1. NiGaCr₄Se₈(111) surface (F4̄3m), terminated by half a layer of Cr, with Ni beneath, from the bulk band edges: DFT-HSE06 electron affinity 4.68 eV
2. InMoO₄(100) surface (Cmmm), O-terminated, with InMoO₂ beneath, from the bulk band edges: DFT-HSE06 electron affinity 5.09 eV
3. In2SbP (I-42d), (110) surface, ending in In over SbP, from the bulk band edges: r2SCAN+rVV10 electron affinity 4.50 eV
4. huntite-type NdFe₃(BO₃)₄(101̄1) surface, O-terminated, with O and B beneath, from the bulk band edges: r2SCAN+U (remark: 4f levels left out) electron affinity 4.29 eV